Computed values

HSE06@PBE run on orthorhombic Si₂N₂O (Cmc2₁), uniaxial strain ∥ [100]: -1% finished: calculated band gap = 6.47 eV
SCAN run on hexagonal PbCdSe₂ (P6̄m2) (remark: doubtful: so small a gap may close between the k-points) finished: calculated band gap = 0.03 eV
PW91 run on tetragonal La₂Co₂AlAs (P4mm), ε_biax = +1.5% in the (001) plane finished: calculated band gap = 0.00 eV
GGA-PBE run on orthorhombic ordered Zr₀.₂₅Ti₀.₇₅O₂ (C222), uniaxial strain ∥ [001]: -2.4% finished: calculated band gap = 2.32 eV
PBE0@PBE run on rhombohedral Mg₂PI (R3m), lattice fixed to that of Mg₂PBr finished: calculated band gap = 2.73 eV
HSE06@PBE run on trigonal HfSnS₄ (P3̄m1), +1.6% [112̄0] uniaxial strain, lateral dimensions fixed finished: calculated band gap = 1.90 eV
GGA-PBE run on Pt₃SSe₅, 2D form finished: calculated band gap = 1.47 eV
GGA-PBEsol run on rhombohedral ordered MgGe₀.₅Si₀.₅O₃ (R3) finished: calculated band gap = 4.59 eV
GGA-PBE run on cubic Tl₃PBr₆ (Fm3̄m), external pressure of 1 GPa finished: calculated band gap = 0.40 eV
GGA-PBE run on tetragonal Cs₂AgSbI₆ (P4/mmm) finished: calculated band gap = 0.00 eV
BLYP run on rhombohedral In₄NP₃ (R3m) finished: calculated band gap = 0.00 eV
GGA-PBE run on orthorhombic LiLaGeP₂ (Pmmm), lattice fixed to that of LiLaSnP₂ finished: calculated band gap = 0.00 eV
PBE+D3(BJ) run on trigonal Ti₃Se₅Te (P3m1), lattice fixed to that of Hf₃Se₅Te finished: calculated band gap = 0.00 eV
BLYP run on orthorhombic W₂MoN₃ (Amm2), ε_biax = +1.5% in the (010) plane finished: calculated band gap = 0.00 eV
PBE0@PBE run on rock-salt AgCl (Fm3̄m), ε_biax = +1.5% in the (110) plane finished: calculated band gap = 2.99 eV [observed: unstrained AgCl (Fm-3m): band gap 3.2 eV (298 K)]
GW (G0W0@PBE) run on t-ZrO₂ finished: calculated band gap = 5.51 eV [observed: band gap 5.78 eV (tetragonal, direct)]